Simulation summary

| compound | symmetry | functional | a-axis electron effective mass [m0] |
|---|---|---|---|
| triclinic C9H18CoN3OS2 | P-1 | r²SCAN+rVV10 | 6.7 |